[rev-vdW-DF2] WCl5/C54-TiSi2(001), clean surface, molecularly adsorbed at 0.64 per nm² (remark: the thin slab distorts; the surface is metastable, as it has a lower form; at best metastable, as a reacted form is lower in r2SCAN+rVV10): shortest interfacial Cl-Ti bond, adsorbate Cl to substrate Ti = 2.35 Å
[r2SCAN+rVV10] SiMe3Cl adsorbed on bare tetragonal SrTiO3(001), TiO2-ended, molecularly adsorbed at 0.83 per nm² (remark: the real surface's reconstruction is left out; at best metastable, as a reacted form is lower in r2SCAN+rVV10): shortest interfacial Cl-Ti bond, adsorbate Cl to substrate Ti = 2.70 Å, largest Si-Cl bond length change upon adsorption = 0.042 Å, largest Si-C bond length change upon adsorption = -0.014 Å